First-principles data

| formula | system | functional | remark | result |
|---|---|---|---|---|
| N$_2$/CoAl(110) adsorption system (Al/Co-terminated, 5.5 Al(CH$_3$)/nm² preadsorbed) | simulation cell of 0.91 nm² in the surface plane | rev-vdW-DF2 | - | net adsorbate charge (Bader partitioning of the electron density) -0.38 e; work function change upon adsorption, ΔΦ 0.11 eV; highest harmonic vibrational frequency of the adsorbate 2074 cm-1 |
| H adatom on Ir(111) precovered with 3.7 N atoms per nm² | simulation cell of 1.61 nm² in the surface plane | rev-vdW-DF2 | - | net adsorbate charge (Bader partitioning of the electron density) -0.05 e; work function change upon adsorption, ΔΦ 0.00 eV; highest harmonic vibrational frequency of the adsorbate 2122 cm-1 |
| SiMe3(NMe2) adsorbed on GaAs(100)-(2×2), ending in As dimers with one H each | molecular adsorption, coverage 0.78 nm⁻² | r²SCAN+rVV10 | at best metastable, as a reacted form is lower in r2SCAN+rVV10 | Bader net charge on the adsorbed molecule or its fragments 0.05 e; vacuum level shift ΔE$_{vac}$ due to adsorption -0.53 eV |
| SiHCl3 adsorbed on Si-terminated MnP-type RhSi(011) (axes b < a < c) precovered with 3.8 CH2CHCH2 per nm² | simulation cell of 1.58 nm² in the surface plane | rev-vdW-DF2 | the layer has a lower arrangement that the search missed | net adsorbate charge (Bader partitioning of the electron density) -0.01 e; work function change upon adsorption, ΔΦ 0.20 eV; highest harmonic vibrational frequency of the adsorbate 2201 cm-1 |
| NH$_2$/Si(111):F, with each top-layer Si bonded to a single F | molecular adsorption, coverage 0.87 nm⁻² | r²SCAN+rVV10 | an idealized termination; some Bader basins are ill defined | Bader net charge on the adsorbed molecule or its fragments -0.76 e |
| BF$_3$ adsorbed on the clean Al(111) surface | molecular adsorption, coverage 0.91 nm⁻² | r²SCAN+rVV10 | some Bader basins are ill defined | Bader net charge on the adsorbed molecule or its fragments -0.07 e |
| AlCl3 adsorbed on Al-terminated γ-TiAl(110) precovered with 4.4 N(CH3)2 per nm² | simulation cell of 1.37 nm² in the surface plane | rev-vdW-DF2 | the surface itself rearranges; the layer rearranges into a higher form than its reference, and a lower one may exist | net adsorbate charge (Bader partitioning of the electron density) -0.08 e; work function change upon adsorption, ΔΦ 0.63 eV; highest harmonic vibrational frequency of the adsorbate 507 cm-1 |
| SiHCl2 adsorbed on Ru/Si-terminated CsCl-type RuSi(110) precovered with 6.2 CO per nm² | simulation cell of 0.97 nm² in the surface plane | rev-vdW-DF2 | - | net adsorbate charge (Bader partitioning of the electron density) 0.00 e; work function change upon adsorption, ΔΦ 0.08 eV; highest harmonic vibrational frequency of the adsorbate 1487 cm-1 |